(V_O + 2F) defect near the Al₂O₃/In₀.₅Ga₀.₅As(001) interface with cation termination of the In₀.₅Ga₀.₅As, 0.1 Å deep in In₀.₅Ga₀.₅As, from interface 1 at its cation-terminated top (001) face bordering Al₂O₃ / HISS (remark: one site in one model; one charge is only metastable; a nearby site is lower; a lower state of another sort isn't counted; the same calculation in HSE06 missed its lab check) / ε(0/-2) − E_VBM, In₀.₅Ga₀.₅As: 1.29 eV